Simulation summary

- NaPF6 (Fm-3m): GW (G0W0 from PBE) calculated band gap 12.34 eV
- Li2GaAlO4 (C2/m): HSE06@PBE calculated band gap 6.58 eV
- GeSi5 (P3m1), +0.75% biaxial strain in the (0001) plane: GW (G0W0 from PBE) calculated band gap 0.98 eV
- AgCu2Sb (P3m1), +0.75% uniaxial strain along [11-20]: PBE calculated band gap 0.00 eV